Calculated properties

Task: estimate the HSE06 hybrid DFT result for YPdGa2 intermetallic (Cmcm, orthorhombic) (r2SCAN cell and atomic positions, with b > c > a).
Answer: areal ballistic conductance for transport normal to the (111) plane 0.493 ×10¹⁵ S/m²

Q: What does DFT (PBEsol) give for SrCu2Si2 (strontium copper silicide) (I4/mmm, tetragonal) (structure optimized with r2SCAN)?
A: The areal ballistic conductance for transport normal to the (001) plane is 0.675 ×10¹⁵ S/m², the areal ballistic conductance for transport normal to the (100) plane is 0.563 ×10¹⁵ S/m², the areal ballistic conductance for transport normal to the (110) plane is 0.551 ×10¹⁵ S/m², the areal ballistic conductance for transport normal to the (101) plane is 0.586 ×10¹⁵ S/m² and the areal ballistic conductance for transport normal to the (111) plane is 0.563 ×10¹⁵ S/m².

Q: What does HSE06 hybrid DFT give for LaPtAl intermetallic (Pnma, orthorhombic) (r2SCAN-optimized geometry with lattice parameters b < a < c)?
A: The areal ballistic conductance for transport normal to the (111) plane is 0.244 ×10¹⁵ S/m².

Task: estimate the RPBE result for orthorhombic WB (remark: not checked against measurements).
Answer: areal ballistic conductance for transport normal to the (001) plane 1.22 ×10¹⁵ S/m², areal ballistic conductance for transport normal to the (100) plane 0.940 ×10¹⁵ S/m², areal ballistic conductance for transport normal to the (010) plane 0.990 ×10¹⁵ S/m², areal ballistic conductance for transport normal to the (110) plane 0.958 ×10¹⁵ S/m², areal ballistic conductance for transport normal to the (101) plane 1.06 ×10¹⁵ S/m² and areal ballistic conductance for transport normal to the (011) plane 1.18 ×10¹⁵ S/m²

Task: estimate the HSE06 hybrid DFT result for CaRh2Ge2 (calcium rhodium germanide) (I4/mmm, tetragonal) (structure optimized with r2SCAN).
Answer: areal ballistic conductance for transport normal to the (001) plane 0.490 ×10¹⁵ S/m², areal ballistic conductance for transport normal to the (100) plane 0.359 ×10¹⁵ S/m², areal ballistic conductance for transport normal to the (110) plane 0.357 ×10¹⁵ S/m², areal ballistic conductance for transport normal to the (101) plane 0.386 ×10¹⁵ S/m² and areal ballistic conductance for transport normal to the (111) plane 0.367 ×10¹⁵ S/m²

Task: estimate the r2SCAN + SOC result for LaRh intermetallic (Cmcm, orthorhombic) (r2SCAN cell and atomic positions, with b > c > a).
Answer: areal ballistic conductance for transport normal to the (111) plane 0.264 ×10¹⁵ S/m²

Q: What does HSE06 hybrid DFT give for delta-TaNi3 (r2SCAN cell and atomic positions, with b > c > a)?
A: The areal ballistic conductance for transport normal to the (111) plane is 0.533 ×10¹⁵ S/m².

Q: What does r2SCAN + SOC give for Li2RhAl (F-43m) (remark: not checked against measurements)?
A: The areal ballistic conductance for transport normal to the (001) plane is 0.799 ×10¹⁵ S/m², the areal ballistic conductance for transport normal to the (110) plane is 0.754 ×10¹⁵ S/m², the areal ballistic conductance for transport normal to the (111) plane is 0.762 ×10¹⁵ S/m² and the ballistic conductance per area, mean over all planes is 0.775 ×10¹⁵ S/m².

Q: What does DFT (PBEsol) give for SrHg2 intermetallic (P6/mmm, hexagonal) (structure optimized with r2SCAN) (remark: the lattice has imaginary phonons at 295 K in one or more functionals)?
A: The areal ballistic conductance for transport normal to the (0001) plane is 0.406 ×10¹⁵ S/m², the areal ballistic conductance for transport normal to the (10-10) plane is 0.489 ×10¹⁵ S/m², the areal ballistic conductance for transport normal to the (11-20) plane is 0.475 ×10¹⁵ S/m² and the areal ballistic conductance for transport normal to the (10-11) plane is 0.509 ×10¹⁵ S/m².

Q: What does DFT (PBEsol) give for Ta4AlC3 (P63/mmc) (r2SCAN structure)?
A: The areal ballistic conductance for transport normal to the (0001) plane is 0.349 ×10¹⁵ S/m², the areal ballistic conductance for transport normal to the (10-10) plane is 0.440 ×10¹⁵ S/m², the areal ballistic conductance for transport normal to the (11-20) plane is 0.448 ×10¹⁵ S/m² and the areal ballistic conductance for transport normal to the (10-11) plane is 0.440 ×10¹⁵ S/m².

Q: What does HSE06 hybrid DFT give for Nb5B6 (niobium boride) (Cmmm, orthorhombic) (r2SCAN cell and atomic positions, with b > c > a)?
A: The areal ballistic conductance for transport normal to the (111) plane is 0.572 ×10¹⁵ S/m².

Task: estimate the HSE06 hybrid DFT result for HfCuGa intermetallic (P63/mmc, hexagonal) (structure optimized with r2SCAN) (remark: the lattice has imaginary phonons at 295 K in one or more functionals).
Answer: areal ballistic conductance for transport normal to the (0001) plane 0.656 ×10¹⁵ S/m², areal ballistic conductance for transport normal to the (10-10) plane 0.596 ×10¹⁵ S/m², areal ballistic conductance for transport normal to the (11-20) plane 0.611 ×10¹⁵ S/m² and areal ballistic conductance for transport normal to the (10-11) plane 0.655 ×10¹⁵ S/m²

Q: What does DFT (PBEsol) give for YSn2 intermetallic (Cmcm, orthorhombic) (r²SCAN geometry, c < a < b setting)?
A: The areal ballistic conductance for transport normal to the (111) plane is 0.493 ×10¹⁵ S/m².

Q: What does r2SCAN + SOC give for FeB-type YNi (Pnma) (r2SCAN structure, axes b < c < a)?
A: The areal ballistic conductance for transport normal to the (111) plane is 0.511 ×10¹⁵ S/m².

Q: What does RPBE give for Li2PdGa intermetallic (F-43m, cubic) (remark: not checked against measurements)?
A: The areal ballistic conductance for transport normal to the (001) plane is 0.892 ×10¹⁵ S/m², the areal ballistic conductance for transport normal to the (110) plane is 0.845 ×10¹⁵ S/m², the areal ballistic conductance for transport normal to the (111) plane is 0.864 ×10¹⁵ S/m² and the ballistic conductance per area, mean over all planes is 0.866 ×10¹⁵ S/m².

Q: What does r2SCAN meta-GGA give for SrAu2Ge2 (strontium gold germanide) (I4/mmm, tetragonal) (structure optimized with r2SCAN)?
A: The areal ballistic conductance for transport normal to the (001) plane is 0.618 ×10¹⁵ S/m², the areal ballistic conductance for transport normal to the (100) plane is 0.477 ×10¹⁵ S/m², the areal ballistic conductance for transport normal to the (110) plane is 0.459 ×10¹⁵ S/m², the areal ballistic conductance for transport normal to the (101) plane is 0.497 ×10¹⁵ S/m² and the areal ballistic conductance for transport normal to the (111) plane is 0.477 ×10¹⁵ S/m².